Simulation summary

Zr6MoRh [I4/mmm], (100) surface, 9.3 Å film by DFT-PBEsol → N(E) within ~0.2 eV of EF 1.144 states/eV per atom